Computed values

interstitial hydrogen near the 4H-SiC(1-100)/SiO2 interface, 1.8 Å into the amorphous SiO2 from interface 2, bonded to 1 O at charge +1, bonded to 1 O at charge -1 by HISS (remark: one site in one model; shallow levels aren't counted; involves a charge that breaks a bond of the interface's own; the H stays a proton, with its electrons on the stack's own atoms) => lowest-formation-energy charge state with the Fermi level at the valence band edge of 4H-SiC 1 e, most stable charge state when EF lies at the CBM of 4H-SiC -1 e